First-principles data

[HSE06] α-CuI2O6: computed gap between filled and empty levels = 3.517 eV, largest spin moment on one atom = 0.767 μB
[SCAN] Ga2AlAsSb2 (C222), Sn substituting for As, 25% Sn: computed gap between filled and empty levels = 0.000 eV
[DD-RSH-CAM] Zn3Al2Te6 (R3, #146), neutral vacant Zn site, 33-atom supercell: computed gap between filled and empty levels = 1.399 eV
[LDA] ordered WSe1.5Te0.5 (Pmm2, #25), Bi atom occupying a W lattice site (site 1 of 4), 1 in every 8 substituted: computed gap between filled and empty levels = 0.000 eV
[PBEsol] Ga4As3Bi (P-43m, #215), Sn atom occupying an As lattice site, 1 in every 12 substituted: computed gap between filled and empty levels = 0.000 eV
[r2SCAN] B-type scandia, Pd atom occupying a Sc lattice site (site 3 of 3), 1 in every 12 substituted: computed gap between filled and empty levels = 1.047 eV
[GFN1-xTB (tight binding)] ordered Sn0.0625Ge0.5625Si0.375 (R3m, #160), neutral vacant Ge site (site 8 of 9), 48-atom supercell: computed gap between filled and empty levels = 0.000 eV
[r²SCAN-L] SnGe7Si4 (Pm, #6), neutral vacant Ge site (site 4 of 7), 24-atom supercell: computed gap between filled and empty levels = 0.000 eV
[HSE06] Si4CGe3 (Pmm2, #25), B atom occupying a C lattice site, 1 in every 4 substituted: computed gap between filled and empty levels = 0.000 eV
[optB88-vdW] CuBi3O6 (P2/m), neutral Cu vacancy, 40-atom cell: computed gap between filled and empty levels = 0.000 eV
[LDA] Hg2SnGeAs4 (I-4, #82), neutral vacant Ge site, 32-atom supercell: computed gap between filled and empty levels = 0.024 eV
[HISS] AgCoF4 (P2/m): computed gap between filled and empty levels = 2.599 eV, largest spin moment on one atom = 3.299 μB
[SOGGA11] GeSi3 (P31m), P substituting for Ge (site 2 of 2), 16.7% P: computed gap between filled and empty levels = 0.000 eV
[PBEsol] wurtz-kesterite Li2CoSnS4, Sb atom occupying a Co lattice site, 1 in every 4 substituted: computed gap between filled and empty levels = 0.079 eV
[vdW-DF-cx] B3N2P (C222, #21), neutral vacant N site (site 1 of 3), 72-atom supercell: computed gap between filled and empty levels = 0.000 eV
[DD-PBE0] K2SrSnBr6 (R3, #146), neutral vacant Br site (site 2 of 2), 30-atom supercell: computed gap between filled and empty levels = 2.731 eV, net spin moment of the cell = 1 μB, largest spin moment on one atom = 0.372 μB
[r²SCAN50] LaNi2O4 (C2/c): computed gap between filled and empty levels = 4.685 eV, largest spin moment on one atom = 1.275 μB
[HSE06] CaGe2O5 (Pbam, #55), vanadium atom occupying a Ge lattice site (6-fold site), 1 in every 8 substituted: computed gap between filled and empty levels = 3.539 eV, net spin moment of the cell = 1 μB, largest spin moment on one atom = 0.857 μB
[evGW@r²SCAN] RuCd2C6N6 (P-31m, #162), Se atom occupying a N lattice site, 1 in every 18 substituted: computed gap between filled and empty levels = 2.467 eV
[rev-vdW-DF2] ordered MoS1.25Se0.75 (P3m1, #156): computed gap between filled and empty levels = 0.087 eV
[HSE06] TiPdSi (Pnma): computed gap between filled and empty levels = 0.055 eV
[MS1] Sr4HgSn2 (R-3m), Sb substituting for Sn, 1 in 8: computed gap between filled and empty levels = 0.000 eV
[PBEsol] Ag2In2STe3 (C2): computed gap between filled and empty levels = 0.110 eV
[HSE06] Sn2GeSeTe2 (P3m1, #156), neutral Sn on the Te site (site 3 of 4), 48-atom supercell: computed gap between filled and empty levels = 0.000 eV
[PBEsol] Ge11Si (C2), Ga substituting for Ge (site 1 of 6), 1 in 44: computed gap between filled and empty levels = 0.000 eV
[HSE06] ordered chalcopyrite zinc tin phosphide, Er atom occupying a Sn lattice site, 1 in every 8 substituted: computed gap between filled and empty levels = 0.000 eV
[DD-RSH-CAM] SiO2 (P1), Au substituting for Si (site 2 of 4), 1 in 8: computed gap between filled and empty levels = 7.021 eV, net spin moment of the cell = 1 μB, largest spin moment on one atom = 0.710 μB
[HISS] Mg2VI6 (P-31m, #162), neutral vacant I site, 27-atom supercell: computed gap between filled and empty levels = 1.319 eV, net spin moment of the cell = 10 μB, largest spin moment on one atom = 3.061 μB
[LDA] stannite Cu2ZnSiTe4 (I-42m), Ga substituting for Cu, 1 in 8: computed gap between filled and empty levels = 0.000 eV
[r²SCAN+D3(BJ)] In3GaP3As (Amm2, #38), neutral vacant P site (next to 1 Ga and 3 In), 32-atom supercell: computed gap between filled and empty levels = 0.000 eV
[PBEsol] GeSi2 (Fmmm, #69), neutral vacant Si site (site 3 of 3), 60-atom supercell: computed gap between filled and empty levels = 0.000 eV
[rev-vdW-DF2] Cd2HgSe2Te (Imm2, #44), Bi atom occupying a Te lattice site, 1 in every 5 substituted: computed gap between filled and empty levels = 0.000 eV